First-principles data

crystal & space group & functional & formation energy [eV/atom] \\
\hline
rhombohedral InGaZnO4 (IGZO) & No. 160 & LDA & -1.89 \\